Computed values

| compound | system | functional | remark | result |
|---|---|---|---|---|
| splitting of a free GaH$_2$Br molecule into neutral GaHBr and H fragments | - | CCSD(T)//ωB97X-D3(BJ) | not checked against measurements | BDE at 0 K 3.33 eV |
| low-density amorphous InGaZnO$_4$ (5.24 g/cm³) | O atom (neighbours Ga at 1.81 Å (which has 3 O), Ga at 1.83 Å (4 O), Zn at 2.24 Å (5 O); 3.34 Å from the defect) at an O vacancy holding one H (charge 0; as H on metal; the missing O was bonded to 1 In and 2 Zn; nearest metals Zn at 1.9 Å, In at 2.4 Å, Zn at 2.9 Å, Ga at 3.1 Å and Ga at 3.4 Å) | LAK on r2SCAN geometries | a learned potential made the glass; the structure isn't a minimum in HSE06; this form is never the stable one in HSE06 | s-orbital spin population in the atom's PAW sphere 0.004 electrons; l = 1 projected spin population in the atom's PAW augmentation sphere 0.092 electrons |
| hydrogen interstitial (H_i) in amorphous Ga-Zn oxide with Ga:Zn = 1:1 | mean for O sites in Ga1Zn2 coordination | DFT-r2SCAN | a learned potential made the glass; not checked against measurements | relative energy with respect to the average oxygen site, charge +1 -0.26 eV |
| N vacancy close to the GaN(0001)/Al$_2$O$_3$ interface | interface 2: N-polar GaN(000$\bar{1}$) against Al$_2$O$_3$, site 6.2 Å into GaN with 4 Ga neighbours | DFT-HSE06 | one site in one model; this method missed its lab check | effective Hubbard correlation energy U of the defect at charge +2 -0.08 eV; effective Hubbard correlation energy U of the defect at charge +1 2.66 eV; effective Hubbard correlation energy U of the defect at charge 0 0.09 eV |
| rock salt Al0.75Sc0.25N with In on 2.08% of the cation sites | stress-free, one quasi-random Al35Sc12InN48 cell | DFT-r2SCAN | the same calculation in r2SCAN+rVV10 missed its lab check | energy relative to the wurtzite-type (B4) structure 219.8 meV per formula unit |
| m-HfO$_2$($\bar{1}$11) fluorinated to 18.3 F per nm² | reaction Hf* + F* + SiBr4(g) → HfBr* + SiFBr3(g) at a top Hf atom (originally bonded to already come out onto the surface, 6.3 Å from its site, and has 6 F), rebuilt surface, 1.31 nm² simulation cell | RPBE//r2SCAN+rVV10 | not checked against measurements; the surface has many rebuilt forms, and lower ones may exist; the surface is metastable, as it has a lower form | energy of reaction for ligand uptake -0.49 eV |
| a free-standing (-111) film of 3 cation layers cut from monoclinic (P21/c) ZrO2 | bare | r2SCAN+rVV10 | not checked against measurements; the k-mesh can miss a band edge | energy from the valence band maximum to the vacuum level (average of both surfaces) 6.84 eV; depth of the conduction band minimum below the vacuum level, averaged over both faces 2.73 eV; calculated band gap (counting any surface states) 4.11 eV |
| cyclo[CCCHCHCH]* → CCHCHCHC* on Si-terminated Mo$_3$Si(110) | - | harmonic transition-state theory on rev-vdW-DF2 | this method missed its lab check on barriers | log10 k$_f$(200 °C) in s⁻¹ 2.3; log10 k$_f$(300 °C) in s⁻¹ 4.2; log10 k$_f$(400 °C) in s⁻¹ 5.6; log₁₀ of the backward rate constant k$_b$ (s⁻¹) at 300 °C 5.9 |
| gas-phase ion-pair process e⁻ + SiCl(NH$_2$) → SiCl⁺ + NH$_2$⁻ + e⁻ | - | CCSD(T)//ωB97X-D3(BJ) | not checked against measurements | thermochemical threshold E$_{th}$(0 K) 11.07 eV |
| amorphous Ga-Zn oxide (Ga:Zn = 5:1) | Ga atom (bonded to 4 O; 3.74 Å from the defect) at an O vacancy (charge 0; the missing O was bonded to 3 Ga; nearest metals Ga at 1.5 Å, Ga at 1.6 Å, Ga at 2.2 Å, Ga at 3.4 Å and Ga at 3.7 Å) | LAK on r2SCAN geometries | such values missed their lab check; a learned potential made the glass; the sign means little, as η is near 1 | ⁷¹Ga quadrupole coupling C_Q (eQV_zz/h) -23.1 MHz |
| polar orthorhombic ZrO$_2$ (space group 29) with cation-site Gd at 6.25% and compensating O vacancies on 1.56% of the O sublattice | (111) epitaxial film, biaxial strain of -1%, alloy modelled by one Zr$_{30}$Gd$_2$O$_{63}$ SQS, spatially uniform switching by oxygen transit through the metal planes, via Pbcm | DFT-r2SCAN | not checked against measurements | ferroelectric switching barrier 153.7 meV per formula unit; energy of the switched state relative to the initial state, with the dopant sites unchanged 23.8 meV per formula unit; half the switched polarization along c 67.9 μC cm⁻² |
| polar Pca2₁ HfO$_2$ with cation-site fractions of 3.12% Y and 3.12% Ta | zero stress, one Hf$_{30}$YTaO$_{64}$ special quasirandom structure (SQS) | DFT-HSE06 | - | average low-frequency dielectric constant at constant strain 21.2; static dielectric tensor component ε$_{11}$ at fixed strain, with 1 along the long axis a 18.7; clamped static relative permittivity along b 23.0; polar-axis (c) static dielectric constant, strain-clamped 21.8 |